N-doped antipolar Pbca ZrO$_2$ (3.12% of anion sites) with charge-compensating vacancies on 1.56% of the O sites, epitaxially matched to polar-phase (111) at +2% in-plane biaxial strain, oriented to minimize its own energy, Zr$_{32}$O$_{61}$N$_2$ cell by r2SCAN meta-GGA (remark: not checked against measurements) → ΔE vs. polar Pca21 film 0.7 meV per formula unit
Hf$_{0.5}$Zr$_{0.5}$O$_2$ in the tetragonal P42/nmc structure with Ga replacing 12.5% of the cations, charge-balanced by vacancies on 3.12% of the O sites, in-plane cell vectors of the polar phase's (111) plane scaled by 0% biaxial strain, own orientation of lowest energy, one special quasi-random Hf$_{14}$Zr$_{14}$Ga$_4$O$_{62}$ cell by DFT (PBEsol) (remark: the same calculation in r2SCAN+rVV10 missed its lab check; the tetragonal cell is distorted, and is tetragonal only on average) → ΔE vs. polar Pca21 film -26.7 meV per formula unit
tetragonal (P42/nmc) ZrO2 with Mg on 6.25% of the cation sites and compensating vacancies on 3.12% of the O sites, clamped to the polar phase's (111) plane at 0% biaxial strain, in its own lowest orientation, one quasi-random Zr30Mg2O62 cell by r2SCAN meta-GGA (remark: the same calculation in r2SCAN+rVV10 missed its lab check) → ΔE vs. polar Pca21 film -7.1 meV per formula unit
Hf$_{0.5}$Zr$_{0.5}$O$_2$ in the tetragonal P42/nmc structure with Ba replacing 3.12% of the cations, charge-balanced by vacancies on 1.56% of the O sites, in-plane cell vectors of the polar phase's (001) plane scaled by +2% biaxial strain, own orientation of lowest energy, one special quasi-random Zr$_{16}$Hf$_{15}$BaO$_{63}$ cell by r2SCAN meta-GGA (remark: the same calculation in r2SCAN+rVV10 missed its lab check; the tetragonal cell is distorted, and is tetragonal only on average) → ΔE vs. polar Pca21 film 51.3 meV per formula unit
Ce-substituted HfO$_2$ (monoclinic, P21/c) with a Ce cation fraction of 6.25%, in-plane cell vectors of the polar phase's (001) plane scaled by +3% biaxial strain, own orientation of lowest energy, one special quasi-random Hf$_{30}$Ce$_2$O$_{64}$ cell by r²SCAN+rVV10 (remark: not checked against measurements) → ΔE vs. polar Pca21 film -95.1 meV per formula unit
tetragonal (P42/nmc) Hf0.5Zr0.5O2 with Be on 3.12% of the cation sites and compensating vacancies on 1.56% of the O sites, clamped to the polar phase's (001) plane at 0% biaxial strain, in its own lowest orientation, one quasi-random Zr16Hf15BeO63 cell by DFT (PBEsol) (remark: the same calculation in r2SCAN+rVV10 missed its lab check; the tetragonal cell is distorted, and is tetragonal only on average) → ΔE vs. polar Pca21 film 18.0 meV per formula unit
Hf$_{0.5}$Zr$_{0.5}$O$_2$, polar orthorhombic phase (Pca21), in-plane cell vectors of the polar phase's (101) plane scaled by +1% biaxial strain, own orientation of lowest energy, one special quasi-random Hf$_{16}$Zr$_{16}$O$_{64}$ cell by r2SCAN meta-GGA (remark: not checked against measurements) → ΔE vs. polar Pca21 film 0.0 meV per formula unit
antipolar orthorhombic (Pbca) HfO2 with La on 6.25% of the cation sites and compensating vacancies on 1.56% of the O sites, clamped to the polar phase's (001) plane at +2% biaxial strain, in its own lowest orientation, one quasi-random Hf30La2O63 cell by DFT (PBEsol) (remark: not checked against measurements) → ΔE vs. polar Pca21 film -17.8 meV per formula unit
P21/c monoclinic phase of HfO$_2$ with Lu dopants at 6.25% of cation sites and charge-neutralizing O vacancies at 1.56% of sites, in-plane cell vectors of the polar phase's (001) plane scaled by 0% biaxial strain, own orientation of lowest energy, one special quasi-random Hf$_{30}$Lu$_2$O$_{63}$ cell by DFT (PBEsol) (remark: not checked against measurements) → ΔE vs. polar Pca21 film -47.4 meV per formula unit
polar orthorhombic HfO$_2$ (Pca2₁) with N on 3.12% of anion sites, charge-compensated by vacancies on 1.56% of O sites, epitaxially matched to polar-phase (111) at +2% in-plane biaxial strain, oriented to minimize its own energy, Hf$_{32}$O$_{61}$N$_2$ cell by DFT-LDA (remark: not checked against measurements) → ΔE vs. polar Pca21 film 0.0 meV per formula unit
HfO$_2$ + 12.5 at.% Gd (cation basis), orthorhombic Pbca, antipolar, with 3.12% of O sites empty to balance the dopant charge, in-plane cell vectors of the polar phase's (001) plane scaled by 0% biaxial strain, own orientation of lowest energy, one special quasi-random Hf$_{28}$Gd$_4$O$_{62}$ cell by r²SCAN+rVV10 (remark: not checked against measurements) → ΔE vs. polar Pca21 film -3.5 meV per formula unit
polar orthorhombic (Pca21) Hf0.5Zr0.5O2 with Ce on 12.5% of the cation sites, clamped to the polar phase's (001) plane at 0% biaxial strain, in its own lowest orientation, one quasi-random Hf14Zr14Ce4O64 cell by DFT (PBEsol) (remark: not checked against measurements) → ΔE vs. polar Pca21 film 0.0 meV per formula unit
HfO$_2$ in the tetragonal P42/nmc structure with Gd replacing 6.25% of the cations, charge-balanced by vacancies on 1.56% of the O sites, in-plane cell vectors of the polar phase's (111) plane scaled by 0% biaxial strain, own orientation of lowest energy, one special quasi-random Hf$_{30}$Gd$_2$O$_{63}$ cell by DFT-LDA (remark: the same calculation in r2SCAN+rVV10 missed its lab check; the tetragonal cell is distorted, and is tetragonal only on average) → ΔE vs. polar Pca21 film 27.2 meV per formula unit
Hf$_{0.5}$Zr$_{0.5}$O$_2$ in the tetragonal P42/nmc structure with Sr replacing 3.12% of the cations, charge-balanced by vacancies on 1.56% of the O sites, in-plane cell vectors of the polar phase's (001) plane scaled by -2% biaxial strain, own orientation of lowest energy, one special quasi-random Zr$_{16}$Hf$_{15}$SrO$_{63}$ cell by r2SCAN meta-GGA (remark: the same calculation in r2SCAN+rVV10 missed its lab check; the tetragonal cell has distorted in this method) → ΔE vs. polar Pca21 film 32.7 meV per formula unit
Hf$_{0.5}$Zr$_{0.5}$O$_2$ in the tetragonal P42/nmc structure with Mg replacing 6.25% of the cations, charge-balanced by vacancies on 3.12% of the O sites, in-plane cell vectors of the polar phase's (111) plane scaled by -2% biaxial strain, own orientation of lowest energy, one special quasi-random Hf$_{15}$Zr$_{15}$Mg$_2$O$_{62}$ cell by DFT (PBEsol) (remark: the same calculation in r2SCAN+rVV10 missed its lab check; the tetragonal cell is distorted, and is tetragonal only on average) → ΔE vs. polar Pca21 film -17.9 meV per formula unit
Hf$_{0.5}$Zr$_{0.5}$O$_2$:Ti (Pca2₁, Ti on 12.5% of cation sites), in-plane cell vectors of the polar phase's (001) plane scaled by -2% biaxial strain, own orientation of lowest energy, one special quasi-random Hf$_{14}$Zr$_{14}$Ti$_4$O$_{64}$ cell by r²SCAN+rVV10 (remark: not checked against measurements) → ΔE vs. polar Pca21 film -17.1 meV per formula unit
ZrO$_2$ + 3.12 at.% Zn (cation basis), orthorhombic Pbca, antipolar, with 1.56% of O sites empty to balance the dopant charge, in-plane cell vectors of the polar phase's (001) plane scaled by +2% biaxial strain, own orientation of lowest energy, one special quasi-random Zr$_{31}$ZnO$_{63}$ cell by DFT (PBEsol) (remark: not checked against measurements) → ΔE vs. polar Pca21 film -14.4 meV per formula unit
HfO$_2$:Sn (Pca2₁, Sn on 6.25% of cation sites), in-plane cell vectors of the polar phase's (111) plane scaled by +2% biaxial strain, own orientation of lowest energy, one special quasi-random Hf$_{30}$Sn$_2$O$_{64}$ cell by HSE06 on r²SCAN+rVV10 geometries (remark: not checked against measurements) → ΔE vs. polar Pca21 film 0.0 meV per formula unit
tetragonal HfO$_2$:Ce (P42/nmc, Ce at 12.5% of cations), in-plane cell vectors of the polar phase's (111) plane scaled by 0% biaxial strain, own orientation of lowest energy, one special quasi-random Hf$_{28}$Ce$_4$O$_{64}$ cell by r²SCAN+rVV10 (remark: this method missed its lab check; the tetragonal cell is distorted, and is tetragonal only on average) → ΔE vs. polar Pca21 film 43.0 meV per formula unit
HfO$_2$ + 12.5 at.% Y (cation basis), orthorhombic Pbca, antipolar, with 3.12% of O sites empty to balance the dopant charge, in-plane cell vectors of the polar phase's (111) plane scaled by 0% biaxial strain, own orientation of lowest energy, one special quasi-random Hf$_{28}$Y$_4$O$_{62}$ cell by DFT-LDA (remark: not checked against measurements) → ΔE vs. polar Pca21 film -3.7 meV per formula unit
polar orthorhombic (Pca21) HfO$_2$ with Sc on 12.5% of the cation sites and compensating vacancies on 3.12% of the O sites, in-plane cell vectors of the polar phase's (111) plane scaled by 0% biaxial strain, own orientation of lowest energy, one special quasi-random Hf$_{28}$Sc$_4$O$_{62}$ cell by r2SCAN meta-GGA (remark: not checked against measurements) → ΔE vs. polar Pca21 film 0.0 meV per formula unit
ZrO$_2$ in the tetragonal P42/nmc structure with Nd replacing 6.25% of the cations, charge-balanced by vacancies on 1.56% of the O sites, in-plane cell vectors of the polar phase's (001) plane scaled by -2% biaxial strain, own orientation of lowest energy, one special quasi-random Zr$_{30}$Nd$_2$O$_{63}$ cell by HSE06 on r²SCAN+rVV10 geometries (remark: the same calculation in r2SCAN+rVV10 missed its lab check) → ΔE vs. polar Pca21 film -4.3 meV per formula unit
polar orthorhombic (Pca21) HfO2 with Al on 12.5% of the cation sites and compensating vacancies on 3.12% of the O sites, clamped to the polar phase's (001) plane at +2% biaxial strain, in its own lowest orientation, one quasi-random Hf28Al4O62 cell by DFT (PBEsol) (remark: not checked against measurements; a more distorted form of the stress-free polar phase is lower; the best-oriented polar phase is strongly distorted) → ΔE vs. polar Pca21 film -17.5 meV per formula unit
Hf$_{0.5}$Zr$_{0.5}$O$_2$ in the tetragonal P42/nmc structure with Lu replacing 6.25% of the cations, charge-balanced by vacancies on 1.56% of the O sites, in-plane cell vectors of the polar phase's (111) plane scaled by 0% biaxial strain, own orientation of lowest energy, one special quasi-random Hf$_{15}$Zr$_{15}$Lu$_2$O$_{63}$ cell by DFT-LDA (remark: the same calculation in r2SCAN+rVV10 missed its lab check) → ΔE vs. polar Pca21 film 11.1 meV per formula unit